Hf3TaFe4 (P4/mmm); OFR2; maximum local magnetic moment 0.96 μB; saturation magnetization 0.00 T; magnitude of the spin polarisation P at the Fermi energy 0.00 %
Co$_{8}$FeZr$_{3}$ (P-4m2); DFT-r2SCAN; maximum local magnetic moment 3.10 μB; saturation magnetization 0.92 T; magnitude of the spin polarisation P at the Fermi energy 1 %; energetic preference for ferromagnetism over the lowest-lying alternative ordering 39 meV per magnetic atom
Ca2VO4 (I4/mmm); DFT-r2SCAN (remark: the magnetic order is undecided); maximum local magnetic moment 0.76 μB; saturation magnetization 0.14 T; magnitude of the spin polarisation P at the Fermi energy 91 %; energetic preference for ferromagnetism over the lowest-lying alternative ordering 0.0 meV per magnetic atom
CaO$_{6}$RuSrY (P2$_{1}$); DFT-r2SCAN; maximum local magnetic moment 1.60 μB; saturation magnetization 0.00 T; energetic preference for ferromagnetism over the lowest-lying alternative ordering -29 meV per magnetic atom